Simulation summary

Formula	Case	Theory	Remark	ΔE, separated reactants → adsorbed products [eV]	ΔE_rxn (separated reactants → separated products) [eV]
amorphous HfO2 with 6.7 OH per nm²	reaction O-H* + GaCl3 → O-GaCl2* + HCl at a full inhibitor layer of (dimethylamino)trimethylsilane (bound by SiMe3(NMe2) + H* → SiC3H9* + C2H7N; 2.5 per nm²), less one molecule per cell,, 1.19 nm² cell	optB88-vdW//r2SCAN+rVV10	not checked against measurements; one patch of a glass that a learned potential made	-1.62	-1.25